First-principles data

Calculations on 5 Ti(C6H6)2 (g) + 3 SiH3N(CH3)2 (g) → Ti5Si3 (s) + 10 C6H6 (g) + 3 CH3NCH2 (g) + 6 H2 (g) with ωB97M(2) with measured sublimation enthalpies and rev-vdW-DF2's formation energy of the solid (remark: the same calculation in ωB97M-V missed its lab check) yield a change in enthalpy on reaction, ΔH, at 298 K of -2.62 eV. With CCSD(T) with measured sublimation enthalpies, we obtain for the reaction Ni(tmeda)Cl2(g) + SiH(CH3)3(g) → Ni(s) + SiCl2(g) + 7/2 C2H2(g) + 2 HCN(g) + 17/2 H2(g) (tmeda: tetramethylethylenediamine) a change in enthalpy on reaction, ΔH, at 298 K of 14.57 eV. Calculations on the heterogeneous reaction W(C6H6)2(gas) + 6 H2(gas) → W(solid) + 6 C2H4(gas) with ωB97M(2) with measured sublimation enthalpies (remark: the same calculation in ωB97M-V missed its lab check) yield a change in enthalpy on reaction, ΔH, at 298 K of -0.12 eV. With ωB97M(2) with measured sublimation enthalpies and rev-vdW-DF2's formation energy of the solid, we obtain for the reaction of gaseous Co(CO)4 with 2 SiH3CH3(g) to give solid CoSi2, 4 CO(g), 2 H2(g) and 2 CH4(g) (remark: the same calculation in ωB97M-V missed its lab check) a change in enthalpy on reaction, ΔH, at 298 K of 0.79 eV. Calculations on the reaction 1/2 [CoCl2]2(g) + 1/2 Si2H6(g) → Co(s) + SiCl2(g) + 3/2 H2(g) with ωB97M(2) with measured sublimation enthalpies (remark: the same calculation in ωB97M-V missed its lab check) yield a change in enthalpy on reaction, ΔH, at 298 K of -0.29 eV. Calculations on the reaction Rh(hfac)(CO)2(g) + 7/4 O3(g) → Rh(s) + 5/4 CF4(g) + 23/4 CO(g) + 7/4 O2(g) + HF(g) (hfac: hexafluoroacetylacetonate) with CCSD(T) with measured sublimation enthalpies yield a change in enthalpy on reaction, ΔH, at 298 K of -5.00 eV. With CCSD(T) with measured sublimation enthalpies and rev-vdW-DF2's formation energy of the solid, we obtain for the reaction MoO2Br2(g) + 9 SiH2I2(g) → MoSi2(s) + 2 SiI3OH(g) + 4 SiHI3(g) + SiBr2(g) + 6 H2(g) a change in enthalpy on reaction, ΔH, at 298 K of -4.27 eV. Calculations on the reaction Sc(Me-amd)Cp2(g) + 3 AlH3(N(CH3)3)(g) → Al3Sc(s) + 30/11 CpH(g) + 24/11 N(CH3)3(g) + 31/11 HCN(g) + 89/11 H2(g) (Me-amd: N,N'-dimethylacetamidinate) with ωB97M(2) with measured sublimation enthalpies and rev-vdW-DF2's formation energy of the solid (remark: the same calculation in ωB97M-V missed its lab check) yield a change in enthalpy on reaction, ΔH, at 298 K of 8.17 eV.